Computed values

Q: What does r²SCAN+rVV10 with HSE06 band edges give for antifluorite Na<sub>2</sub>Te(110) covered by zircon-type HfSiO<sub>4</sub>(110)?
A: The valence band discontinuity ΔE<sub>v</sub> (positive if higher in HfSiO<sub>4</sub>) is -3.16 eV and the conduction band discontinuity ΔE<sub>c</sub> (positive if higher in HfSiO<sub>4</sub>) is 1.41 eV.

Task: estimate the r²SCAN+rVV10 result for Rh(001) on N-ended TaN(11−21) (ε-TaN structure).
Answer: interface distance d<sub>int</sub> 1.56 angstrom

Task: estimate the r²SCAN+rVV10 result for Pm-3m MgAu(100) on Pca21 ZrO2(100).
Answer: shortest interfacial contact distance 1.99 angstrom and interfacial dipole -0.22 eV

Task: estimate the r²SCAN+rVV10 result for Fe(110) on Ta-ended TaN(10−11) (tungsten carbide structure).
Answer: ideal work of separation (W<sub>sep</sub>) 4.31 J/m^2, effective work of adhesion min(W<sub>sep</sub>, 2γ_metal) 4.31 J/m^2, equilibrium contact angle 59 degrees and interface distance d<sub>int</sub> 2.18 angstrom

Task: estimate the r²SCAN result for the Al<sub>3</sub>Mo/a-Al<sub>2</sub>O<sub>3</sub> interface (remark: a learned potential made the glass; this method failed a lab check: effective work function on HfO₂).
Answer: metal gate effective work function 3.937 eV

Q: What does dielectric-dependent PBE0 give for amorphous Sm0.8Si0.2O1.37N0.15 on Ge (remark: a learned potential made the glass; this method failed its lab check; 4f levels left out)?
A: The computed energy gap of the insulator is 4.813 eV.

Q: What does r²SCAN give for the Ba–AlSb(110) interface?
A: The γ<sub>int</sub> is -1.95 J/m^2.

Q: What does r²SCAN+rVV10 give for the interface between Sn(100) and BaO-terminated BaSnO<sub>3</sub>(001) (cubic perovskite structure) (remark: this method failed a lab check: a work of adhesion's change between two substrates)?
A: The ideal work of separation (W<sub>sep</sub>) is 0.62 J/m^2, the effective work of adhesion min(W<sub>sep</sub>, 2γ_metal) is 0.62 J/m^2 and the equilibrium contact angle is 87 degrees.

Q: What does HSE06 give for Ga substituting for Si at the Er<sub>3</sub>Si<sub>5</sub>(11-21)/Si(001) interface (at a coverage of 1.69 × 10¹⁴ atoms cm⁻²) (remark: an idealized interface; the same calculation in r2SCAN failed its lab check)?
A: The interfacial segregation energy (Si bulk reference) is -1.36 eV, the energy to transfer the dopant from the Er<sub>3</sub>Si<sub>5</sub> interior to the interface is -0.18 eV and the energy to move the dopant from the silicon interior to the Er<sub>3</sub>Si<sub>5</sub> interior is -1.18 eV.

Task: estimate the r²SCAN+rVV10 result for FeB-type TiB(210) grown on cubic LaPt<sub>2</sub>(111).
Answer: separation work 3.09 J/m^2, shortest interfacial contact distance 2.10 angstrom and contact potential 0.42 eV

Task: estimate the r²SCAN+rVV10 with HSE06 band edges result for α-Ge<sub>3</sub>N<sub>4</sub>(10-10) covered by cubic CsCl(110).
Answer: valence band discontinuity ΔE<sub>v</sub> (positive if higher in CsCl) -1.60 eV and conduction band discontinuity ΔE<sub>c</sub> (positive if higher in CsCl) 1.16 eV

Q: What does r²SCAN give for P substituting for Si at the PtSi(110)/Si(111) interface (at a coverage of 1.3 × 10¹⁴ atoms cm⁻²) (remark: an idealized interface; this method failed its lab check)?
A: The energy difference ΔE for Si-site substitution in bulk-like Si, measured from the main interface site is 0.53 eV, the substitutional dopant energy in the sixth silicon atomic layer from the interface, referenced to the primary interface site is 0.46 eV, the substitutional impurity energy in the third atomic plane of silicon, referenced to the principal interface site is 0.28 eV, the E(Si site, 2nd atomic layer of Si) − E(main interface site) is 0.07 eV, the energy on the substitutional site in the first atomic layer of Si relative to the main interface site is 0.00 eV and the energy at an interstitial site in the interface with respect to the main interfacial site is -0.04 eV.

Task: estimate the r²SCAN result for the crystalline Re<sub>3</sub>Tc/a-Al<sub>2</sub>O<sub>3</sub> interface, with 2 interfacial O atoms per nm² (remark: a learned potential made the glass; this method failed its lab check).
Answer: metal gate effective work function 4.682 eV

Q: What does HSE06 give for Ni as an interstitial at the interface of SiO2 on Si(001), graded model (1.69×10¹⁴ per cm²) (remark: energies inside the insulator are largely the cost of charging the slab; an idealized interface; this method failed its lab check)?
A: The energy change on moving from the main interface site to an interstitial site in the bulk of silicon is 0.18 eV and the energy at an interstitial site in the interface with respect to the main interfacial site is 0.00 eV.

Task: estimate the r²SCAN+rVV10 with HSE06 band edges result for the interface between Co(0001) and Zr-terminated CaZrO<sub>3</sub>(010) (orthorhombic perovskite structure).
Answer: electron barrier height 2.33 eV

Q: What does r²SCAN+rVV10 give for tetragonal NbAs(103) grown on pyrochlore-type La<sub>2</sub>Zr<sub>2</sub>O<sub>7</sub>(110) (remark: this method failed a lab check: work of separation)?
A: The separation work is 0.68 J/m^2.

Q: What does r²SCAN+rVV10 give for the interface between Ga(010) and TaN(001) (rock salt structure)?
A: The equilibrium contact angle is 61 degrees and the interface distance d<sub>int</sub> is 1.77 angstrom.

Task: estimate the r²SCAN+rVV10 result for F-43m ErNiSb(110) on Cmcm BaPdS2(110).
Answer: separation work 1.50 J/m^2, shortest interfacial contact distance 2.26 angstrom and interfacial dipole 0.75 eV

Q: What does r²SCAN+rVV10 give for orthorhombic MgGeN<sub>2</sub>(010) grown on antifluorite Na<sub>2</sub>Te(110)?
A: The separation work is 0.56 J/m^2, the shortest interfacial contact distance is 2.44 angstrom and the interfacial dipole is 0.09 eV.

Q: What does r²SCAN give for the a-Si<sub>0.8</sub>Hf<sub>0.2</sub>O<sub>1.71</sub>N<sub>0.19</sub>–4H-SiC interface (remark: a learned potential made the glass)?
A: The density ρ of the insulating film is 3.435 g/cm^3 and the optical dielectric constant of the insulator is 2.557.

Task: estimate the r²SCAN+rVV10 with HSE06 band edges result for TiSi<sub>2</sub>(010) [Cmcm] on top of orthorhombic RuGa<sub>2</sub>(010) (remark: this method failed a lab check: a barrier's change between two metals on one substrate).
Answer: electron barrier height 0.59 eV and hole barrier height 0.00 eV

Q: What does r²SCAN with HSE06 band edges give for La3In on F-terminated diamond(001) (remark: this method failed its lab check)?
A: The electron barrier height is 0.39 eV and the hole barrier height is 4.91 eV.

Q: What does r²SCAN give for C substituting for Si at the Pt<sub>2</sub>Si(001)/Si(001) interface (at a coverage of 1.69 × 10¹⁴ atoms cm⁻²) (remark: another sort of site lies lower; the contact is strongly strained; the reference site may not be converged; a lone dopant may differ; an idealized interface; this method failed its lab check)?
A: The interfacial segregation energy (Si bulk reference) is -0.35 eV, the energy to transfer the dopant from the Pt<sub>2</sub>Si interior to the interface is -3.88 eV and the energy to move the dopant from the silicon interior to the Pt<sub>2</sub>Si interior is 3.53 eV.

Task: estimate the r²SCAN+rVV10 with HSE06 band edges result for monoclinic Ba<sub>2</sub>TiO<sub>4</sub>(10-1) covered by anosovite-type Ta<sub>3</sub>N<sub>5</sub>(001).
Answer: valence band discontinuity ΔE<sub>v</sub> (positive if higher in Ta<sub>3</sub>N<sub>5</sub>) 0.95 eV and conduction band discontinuity ΔE<sub>c</sub> (positive if higher in Ta<sub>3</sub>N<sub>5</sub>) -2.58 eV